First-principles data

According to r2SCAN+rVV10, AuScTe<sub>3</sub> (Cmcm) has an E<sub>f</sub> of -0.7 eV per atom. At the r²SCAN level, Ni6MnFe2Si3O16 (R3m) shows an E<sub>f</sub> of -1.9 eV per atom. At the r²SCAN level, Li<sub>2</sub>(B<sub>2</sub>H<sub>7</sub>)(BH<sub>4</sub>) (Cmmm) shows an E<sub>f</sub> of -0.3 eV per atom. At the r²SCAN level, CaFe<sub>2</sub>N<sub>3</sub> (Cmc2<sub>1</sub>) shows an E<sub>f</sub> of -0.4 eV per atom.